Calculated properties

Crystal & Symmetry & System & Functional & Remark & Theoretical band gap [eV] \\
\hline
cerium cobalt antimonide CeCoSb$_2$ & P4/nmm & - & v2-sregTM & doubtful & 0.0 \\
intermetallic SrCa$_2$Cu$_9$ & C2/m & (100) slab, 12.6 Å slab & HSE06 & - & 0.0 \\
TiRu3Al2 & P4/mmm & (110) surface, 8.5 Å film & HSE06 & - & 0.0 \\
Si$_5$Ge$_3$C$_2$ & Cm & - & PBEsol & - & 0.0 \\
intermetallic MgSc$_2$Pd$_4$Sn & R-3m & (11-20) slab, 9.1 Å slab & vdW-DF2 & - & 0.0 \\
RuCo2Al & Fm-3m & (110) surface, 6.1 Å film & r²SCAN & - & 0.0 \\
intermetallic PdAuSnBi & P3m1 & (11-20) slab, 8.6 Å slab & SCAN+rVV10 & - & 0.0 \\
magnesium beryllium telluride MgBe$_2$Te$_3$ & Cc & (010) slab, 6.3 Å slab & HSE06 & - & 2.4 \\
ScAgGa & P-62m & (10-10) surface, 12.8 Å film & HSE06 & - & 0.0 \\
LiNd$_2$O$_3$H & Immm & (010) slab, 3.6 Å slab & PBEsol & doubtful: the gap is so narrow that the bands may be crossed or inverted & 0.1 \\
intermetallic Ru$_3$Co & P6$_3$/mmc & (10-10) slab, 9.1 Å slab & PBEsol+DMFT & - & 0.0 \\
scandium telluride Sc$_8$Te & P-62m & - & PBEsol & - & 0.0 \\
Zr2NiZn3 & P63/mmc & (10-10) surface, 13.2 Å film & AM05 & - & 0.0 \\
lithium copper oxide Li$_5$CuO$_4$ & P-1 & (100) slab, 6.6 Å slab & HISS & - & 3.6 \\
intermetallic Pd$_6$AuZn$_2$ & - & (010) film, film thickness ca. 11 Å, Miller indices {001} in the underlying tetragonal lattice, Cu substitution at the outermost Pd positions & HISS & - & 0.0 \\
zirconium disulfide & - & (001) film, thickness ~13 Å, Te replacing the outermost S atoms & HSE06 & doubtful: the gap is so narrow that the bands may be crossed or inverted & 0.1 \\